Computed values

PET-OMAD-S (machine-learned potential) run on ScInN2 [P-3m1] finished: C44 = 102.9 GPa, polycrystalline Poisson's ratio ν (Hill average) = 0.240, polycrystalline longitudinal sound velocity = 7.229 km/s, transverse elastic wave velocity in the polycrystal = 4.229 km/s, Debye characteristic temperature from elastic data = 612.5 K
DFT-HSE06 run on francium thallium scandium chloride (Fr2TlScCl6) [Fm-3m] finished: C44 = 3.63 GPa, polycrystalline Poisson's ratio ν (Hill average) = 0.333
PET-OMAD-S (machine-learned potential) run on potassium magnesium cadmium arsenide (K2MgCdAs2) [P-4m2] finished: C44 = 13.66 GPa, polycrystalline Poisson's ratio ν (Hill average) = 0.234, polycrystalline longitudinal sound velocity = 3.680 km/s, transverse elastic wave velocity in the polycrystal = 2.170 km/s, Debye characteristic temperature from elastic data = 240.3 K
PET-OMat-S (machine-learned potential) run on Y-Hf-Zr compound YHfZr2 [P4/mmm] finished: C44 = 36.55 GPa, polycrystalline Poisson's ratio ν (Hill average) = 0.311, polycrystalline longitudinal sound velocity = 3.799 km/s, transverse elastic wave velocity in the polycrystal = 1.988 km/s, Debye characteristic temperature from elastic data = 227.3 K
PET-OMat-S (machine-learned potential) run on ZrRuAg2 [P4/mmm] finished: C44 = 74.33 GPa, polycrystalline Poisson's ratio ν (Hill average) = 0.316, polycrystalline longitudinal sound velocity = 4.789 km/s, transverse elastic wave velocity in the polycrystal = 2.482 km/s, Debye characteristic temperature from elastic data = 320.5 K
DFT-PBEsol run on Zr-Ti-Mo-Pd compound ZrTiMoPd [F-43m] finished: C44 = 65.06 GPa, Drude ħω_p (rms average over x, y and z) = 3.615 eV, orientationally averaged ρλ figure of merit = 16.41 10⁻¹⁶ Ω m², polycrystalline Poisson's ratio ν (Hill average) = 0.323, polycrystalline longitudinal sound velocity = 5.581 km/s, transverse elastic wave velocity in the polycrystal = 2.856 km/s
BEEF-vdW run on Ta-V-Mo compound Ta2VMo [Fm-3m] finished: C44 = 56.64 GPa, polycrystalline Poisson's ratio ν (Hill average) = 0.360, polycrystalline longitudinal sound velocity = 4.775 km/s, transverse elastic wave velocity in the polycrystal = 2.236 km/s, Debye characteristic temperature from elastic data = 294.4 K
PET-OMat-S (machine-learned potential) run on ordered MgS0.25Te0.75 [R3m] finished: C44 = 10.57 GPa, polycrystalline Poisson's ratio ν (Hill average) = 0.347, polycrystalline longitudinal sound velocity = 3.988 km/s, transverse elastic wave velocity in the polycrystal = 1.929 km/s, Debye characteristic temperature from elastic data = 204.6 K
PET-MAD-S 1.6+D3(BJ) (machine-learned potential) run on Cd2Hg3STe4 [R3m] finished: C44 = 7.17 GPa, polycrystalline Poisson's ratio ν (Hill average) = 0.393, polycrystalline longitudinal sound velocity = 2.863 km/s, transverse elastic wave velocity in the polycrystal = 1.203 km/s, Debye characteristic temperature from elastic data = 126.6 K
PET-OMat-S (machine-learned potential) run on Sc-Zr-Ti-In compound Sc4ZrTiIn6 [I4/mmm] finished: C44 = 59.37 GPa, polycrystalline Poisson's ratio ν (Hill average) = 0.260, polycrystalline longitudinal sound velocity = 4.425 km/s, transverse elastic wave velocity in the polycrystal = 2.519 km/s, Debye characteristic temperature from elastic data = 298.0 K
PET-MAD-S 1.6 (machine-learned potential) run on cadmium magnesium sulfide (Cd6MgS7) [R3m] finished: C44 = 13.06 GPa, polycrystalline Poisson's ratio ν (Hill average) = 0.384, polycrystalline longitudinal sound velocity = 4.276 km/s, transverse elastic wave velocity in the polycrystal = 1.859 km/s, Debye characteristic temperature from elastic data = 213.8 K
PET-OMat-S (machine-learned potential) run on Ta-Ni compound TaNi [P4/nmm] finished: C44 = 96.91 GPa, polycrystalline Poisson's ratio ν (Hill average) = 0.347, polycrystalline longitudinal sound velocity = 4.652 km/s, transverse elastic wave velocity in the polycrystal = 2.252 km/s, Debye characteristic temperature from elastic data = 308.7 K
PET-OMat-S+D3(BJ) (machine-learned potential) run on ordered SiSe0.5S1.5 [P-3m1] finished: C44 = 3.83 GPa, highest Gamma-point phonon wavenumber of the calculated cell = 549.4 1/cm, ΔH_mix relative to SiS2 (P-3m1) and SiSe2 (P-3m1) = 10.37 meV per atom, polycrystalline Poisson's ratio ν (Hill average) = 0.278
EAM (force field) run on Zr-Ni-Ag-Al compound ZrNiAgAl [P-3m1] finished: C44 = 26.58 GPa, polycrystalline Poisson's ratio ν (Hill average) = 0.445, polycrystalline longitudinal sound velocity = 3.959 km/s, transverse elastic wave velocity in the polycrystal = 1.250 km/s, Debye characteristic temperature from elastic data = 163.0 K
DFT-PBEsol run on Rh-Co compound Rh7Co [Fm-3m] (remark: not the ground state) finished: C44 = 205.9 GPa, largest on-site spin moment = 1.915 μB, polycrystalline Poisson's ratio ν (Hill average) = 0.255, polycrystalline longitudinal sound velocity = 6.376 km/s, transverse elastic wave velocity in the polycrystal = 3.659 km/s, Debye characteristic temperature from elastic data = 511.6 K
DFT-PBEsol run on Li-Y-Pt-Sn compound LiYPtSn [F-43m] finished: C44 = 75.39 GPa, polycrystalline Poisson's ratio ν (Hill average) = 0.269, polycrystalline longitudinal sound velocity = 4.417 km/s, transverse elastic wave velocity in the polycrystal = 2.482 km/s, Debye characteristic temperature from elastic data = 311.7 K
PET-OMat-S (machine-learned potential) run on Lu2RhNi [P4/mmm] finished: C44 = 42.20 GPa, polycrystalline Poisson's ratio ν (Hill average) = 0.313, polycrystalline longitudinal sound velocity = 3.796 km/s, transverse elastic wave velocity in the polycrystal = 1.980 km/s, Debye characteristic temperature from elastic data = 250.0 K
PET-MAD-S 1.6 (machine-learned potential) run on Mg4Rh2SnGe [P-6m2] finished: C44 = 40.39 GPa, polycrystalline Poisson's ratio ν (Hill average) = 0.306, polycrystalline longitudinal sound velocity = 5.028 km/s, transverse elastic wave velocity in the polycrystal = 2.658 km/s, Debye characteristic temperature from elastic data = 335.9 K
MACE-MPA-0 (machine-learned potential) run on EuLa2O4I [P4/mmm] finished: C44 = 13.45 GPa, polycrystalline Poisson's ratio ν (Hill average) = 0.314, polycrystalline longitudinal sound velocity = 3.858 km/s, transverse elastic wave velocity in the polycrystal = 2.010 km/s, Debye characteristic temperature from elastic data = 245.6 K
DFT-HSE06 run on Hf-Zn compound HfZn3 [Pm-3m] finished: C44 = 80.14 GPa, polycrystalline Poisson's ratio ν (Hill average) = 0.348, polycrystalline longitudinal sound velocity = 3.958 km/s, transverse elastic wave velocity in the polycrystal = 1.909 km/s, Debye characteristic temperature from elastic data = 250.8 K
PET-OMat-S (machine-learned potential) run on magnesium iridium platinum silicide (Mg4IrPtSi2) [P-6m2] finished: C44 = 65.52 GPa, polycrystalline Poisson's ratio ν (Hill average) = 0.223, polycrystalline longitudinal sound velocity = 5.380 km/s, transverse elastic wave velocity in the polycrystal = 3.213 km/s, Debye characteristic temperature from elastic data = 411.3 K
PET-OMat-S (machine-learned potential) run on ZnCN2 (zinc cyanamide) [R-3m] finished: C44 = 13.29 GPa, polycrystalline Poisson's ratio ν (Hill average) = 0.357
PET-OMat-S (machine-learned potential) run on Ta-W-Pt compound TaWPt6 [P-6m2] finished: C44 = 83.19 GPa, polycrystalline Poisson's ratio ν (Hill average) = 0.337, polycrystalline longitudinal sound velocity = 4.373 km/s, transverse elastic wave velocity in the polycrystal = 2.167 km/s, Debye characteristic temperature from elastic data = 289.1 K
PET-OMat-S (machine-learned potential) run on Hf2AlN MAX phase [P63/mmc] finished: C44 = 106.1 GPa, polycrystalline Poisson's ratio ν (Hill average) = 0.234, polycrystalline longitudinal sound velocity = 5.199 km/s, transverse elastic wave velocity in the polycrystal = 3.065 km/s, Debye characteristic temperature from elastic data = 402.6 K
PET-OMat-S+D3(BJ) (machine-learned potential) run on KInSe2 [I-4m2] finished: C44 = 10.85 GPa, polycrystalline Poisson's ratio ν (Hill average) = 0.308, polycrystalline longitudinal sound velocity = 3.249 km/s, transverse elastic wave velocity in the polycrystal = 1.711 km/s, Debye characteristic temperature from elastic data = 185.1 K
MACE-MPA-0 (machine-learned potential) run on ordered CuS0.5Te0.5 [P-4m2] finished: C44 = 24.77 GPa, polycrystalline Poisson's ratio ν (Hill average) = 0.384, polycrystalline longitudinal sound velocity = 3.816 km/s, transverse elastic wave velocity in the polycrystal = 1.654 km/s, Debye characteristic temperature from elastic data = 200.5 K
PET-OMat-S (machine-learned potential) run on In3Al4P4Sb3 [R3m] finished: C44 = 17.35 GPa, polycrystalline Poisson's ratio ν (Hill average) = 0.322, H_V (empirical estimate) = 3.144 GPa, polycrystalline longitudinal sound velocity = 4.356 km/s, transverse elastic wave velocity in the polycrystal = 2.231 km/s, Debye characteristic temperature from elastic data = 248.9 K
DFT-HSE06 run on La2InCu [Fm-3m] finished: C44 = 23.32 GPa, polycrystalline Poisson's ratio ν (Hill average) = 0.323, polycrystalline longitudinal sound velocity = 3.371 km/s, transverse elastic wave velocity in the polycrystal = 1.724 km/s, Debye characteristic temperature from elastic data = 187.4 K
PET-OMat-S (machine-learned potential) run on Ru-Rh-Ga compound RuRh2Ga3 [P4/mmm] finished: C44 = 70.54 GPa, polycrystalline Poisson's ratio ν (Hill average) = 0.313, polycrystalline longitudinal sound velocity = 5.304 km/s, transverse elastic wave velocity in the polycrystal = 2.767 km/s, Debye characteristic temperature from elastic data = 382.9 K
SevenNet-0 (machine-learned potential) run on W2Al [P-3m1] finished: C44 = 35.42 GPa, polycrystalline Poisson's ratio ν (Hill average) = 0.423, polycrystalline longitudinal sound velocity = 4.776 km/s, transverse elastic wave velocity in the polycrystal = 1.740 km/s, Debye characteristic temperature from elastic data = 235.0 K
PET-OMat-S (machine-learned potential) run on Ta-Ti-Nb-Au compound TaTiNbAu [P4mm] finished: C44 = 57.10 GPa, polycrystalline Poisson's ratio ν (Hill average) = 0.357, polycrystalline longitudinal sound velocity = 4.258 km/s, transverse elastic wave velocity in the polycrystal = 2.008 km/s, Debye characteristic temperature from elastic data = 258.1 K
DFT-PBEsol run on Cu2HgSiSe4 [I-42m] finished: C44 = 34.47 GPa, polycrystalline Poisson's ratio ν (Hill average) = 0.339, polycrystalline longitudinal sound velocity = 4.034 km/s, transverse elastic wave velocity in the polycrystal = 1.991 km/s, Debye characteristic temperature from elastic data = 237.3 K